Simulation summary

According to r2SCAN+rVV10, AuGaO2 (R-3m) (at 10 GPa) has a theoretical Eg^dir of 2.127 eV.
According to DFT-r2SCAN, monoclinic indium orthotantalate (+1% (001) biaxial strain, out-of-plane dimension fixed) has a theoretical Eg^dir of 4.346 eV.